Simulation summary

aqueous species ScF5(H2O)²⁻, singlet with an octahedral ligand arrangement
functional: ωB97M-V/SMD//B3LYP-D4 with no outer waters
HOMO energy: -11.091 eV
LUMO energy (may be a diffuse state): 0.857 eV
continuum solvation energy: -929.3 kJ/mol
dipole moment (about the center of mass): 8.48 D

the gas-phase reaction NbF4(OMe) → NbF4 + OMe
functional: a collision-limit estimate on PBE0-D3(BJ)
remark: not checked against measurements
log10 of an upper bound on the high-pressure rate constant in s⁻¹ (200 °C): -20.8
log10 of an upper bound on the high-pressure rate constant in s⁻¹ (300 °C): -13.8
log10 of an upper bound on the high-pressure rate constant in s⁻¹ (400 °C): -8.9

amorphous Ga2O3, Ga atom (bonded to 5 O at 1.90 to 2.07 Å), defect-free, quenched sample 1
functional: HSE06 on r²SCAN geometries
remark: such values missed their lab check; a learned potential made the glass
quadrupole coupling C_Q of ⁷¹Ga: 7.0 MHz

free-standing HfO2 slab (parent phase: polar orthorhombic Pca21, orientation: (101), cation layers: 8), biaxially strained by -1.5%, positive and negative faces capped with OH⁻ and H⁺ respectively, 1 of each per 35 Å² cell, polar axis [001]
functional: r²SCAN+rVV10
remark: not checked against measurements
change from the bulk in the spacing between cation layers 7 and 8 (counted from the polarization's positive face): -10.0 %

amorphous In-Zn oxide (In:Zn = 1:1), O atom (bonded to 4 Zn; 3.03 Å from the defect) at an O vacancy (charge +2; the missing O was bonded to 2 In and 2 Zn; nearest metals Zn at 2.1 Å, In at 2.3 Å, In at 2.5 Å, Zn at 3.0 Å and Zn at 3.1 Å)
functional: r2SCAN
remark: such values missed their lab check; a learned potential made the glass
quadrupole coupling C_Q of ¹⁷O: 3.19 MHz
field-gradient asymmetry η: 0.12

Ru(0001) surface with a 1/4 ML p(2×2) oxygen adlayer in hcp hollow sites, I atom (in ITi; bonded to Ti) of reacted TiI4 (split into ITi (on O and Ru) and 3 × I (on Ru)), at a coverage of 0.99/nm²
functional: r²SCAN on r²SCAN+rVV10 geometries
remark: other products may be lower
Bader charge of I (ground state): -0.58 e
Bader charge of I (with the core hole, counting its charge): 0.04 e
adsorbate's gain of Bader electrons with the core hole (which overstates the charge transfer): 0.79

dissociation of adsorbed MoCl5 into adsorbed MoCl4 and Cl on H-precovered Mo(110) (5.3 H atoms per nm²), surface cell area 1.12 nm²
functional: RPBE//rev-vdW-DF2
remark: further bonds break past the saddle; the top lies below the separated reactants or products
energy of the transition state relative to the gas-phase reactant: -4.14 eV

gas-phase electron–IrF2Cl2 collision process yielding the IrF2Cl⁺ fragment ion, a neutral Cl atom and 2 free electrons
functional: CCSD(T)//ωB97X-D3(BJ)
remark: not checked against measurements; a ground state's spin is unsure
thermochemical threshold energy at 0 K: 12.92 eV